amorphous SiO2 bearing F, in a rearranged configuration, one impact of a neutral 25 eV Ar atom, incident along the normal, aimed at a point 0.1 Å from the highest atom, which is F, on a line that passes 0.10 Å from F 0.8 Å above the top and 1.02 Å from Si 0.4 Å below the top, slab at 0 K
functional: r2SCAN molecular dynamics
remark: the total energy wasn't well conserved; one trajectory, not a mean; a learned potential made the glass
greatest recoil energy of any of the slab's O atoms: 1.95 eV
greatest recoil energy of any of the slab's Si atoms: 4.22 eV
greatest recoil energy of any of the slab's F atoms: 12.45 eV